Computed values

Calculations on the (221) facet of ScZr$_2$Si$_2$ (P4/mbm) with DFT (r2SCAN) yield a surface energy of 1.9 J/m².

Calculations on the (21$\bar{3}$0) facet of W$_5$N$_6$ (P6$_3$/mcm) with DFT (r2SCAN) yield a surface energy of 2.9 J/m².